Calculated properties

We ran GGA-PBE on ditantalum pentoxide (space group #65) (+1% uniaxial strain along [010]) and found that its largest Ta–ligand distance in the first coordination shell is 2.251 Å and its mean ε<sub>trans</sub> is -0.283 %.